orthorhombic titanium(IV) selenide (TiSe$_{2}$) in Pca2$_{1}$, under 2 GPa pressure | SevenNet-0 (machine-learned potential) | ΔH relative to P42/nmc: -54.31 meV atom⁻¹